Computed values

According to PET-OMat-S (machine-learned potential), MnAu6Ag2 (space group C2/m) (-2.4% biaxial strain in the (100) plane) has a mean atomic volume of 17.3 Å3/atom.
According to DFT-r2SCAN, orthorhombic Nb5Mn (space group Cmmm) has a calculated density of 8.594 g/cm^3, a mean nearest-neighbor separation of 2.693 Å, a lattice parameter a of 4.651 Å, a b of 13.44 Å, a c of 3.210 Å and a mean distance between the manganese site and the 8 closest atoms of 2.733 Å.
According to HSE12, Gd2S3-type Y2O3 (space group Pnma) has a theoretical energy band gap of 4.80 eV. When Y2O3 (cubic, Ia-3) is measured, the band gap is 5.6 eV.
According to DFT-r2SCAN, cubic CaZn (space group Pm-3m) has a mean atomic volume of 24.4 Å3/atom.
At the GLLB-SC level, HP1-SiS2 (space group P21/c) (-1.2% uniaxial strain along [001]) shows an effective mass of electrons of 0.69 m₀.
At the PET-MAD-S 1.6 (machine-learned potential) level, monoclinic Li2Se2SbPS2 (space group Pm) shows a mean atomic volume of 21.7 Å3/atom.
According to rVV10, rhombohedral ordered WS1.5Se0.5 (space group R3m) (under biaxial strain of -3.6% in the (0001) plane) has a mean atomic volume of 18.3 Å3/atom.
According to LAK, monoclinic ordered WS0.5Se1.5 (space group Cm) (remark: doubtful: it includes the strain energy of another functional's geometry) has an E − E(Imm2 ordering) of -1.253 meV per atom.
According to AM05, hexagonal K2Pd (space group P6/mmm) has a formation enthalpy of 0.29 eV per atom.
At the DFT-HSE06 level, tetragonal LaBiAl2O6 (space group P4/mmm) shows a theoretical energy band gap of 4.31 eV.
According to GW (G0W0@r2SCAN), trigonal ordered SnTe0.25S1.75 (space group P3m1) (under biaxial strain of -1.5% in the (0001) plane) has a theoretical direct band gap of 1.651 eV.
According to DFT-HSE06, rhombohedral In5NAs3Sb (space group R3m) has a N(E) within ~0.2 eV of E_F of 0.070 states/eV per atom.
At the DFT-r2SCAN level, orthorhombic Hg5SnSe5Te (space group Pmm2) shows a mean atomic volume of 32.0 Å3/atom.
At the r2SCAN+D3(BJ) level, monoclinic GaSb3S2Se2Te2 (space group Cm) shows a mean distance between the gallium site and the 6 closest atoms of 2.662 Å.
According to DFT-r2SCAN, monoclinic SrHg2InBi (space group C2/m) (under biaxial strain of +1% in the (010) plane) (remark: doubtful) has a N(E) within ~0.2 eV of E_F of 0.219 states/eV per atom.
At the DFT-PBEsol level, Ti2WAl2 (space group C2/m) (remark: without LO-TO splitting) shows an ω_max(Γ) of 365 cm-1.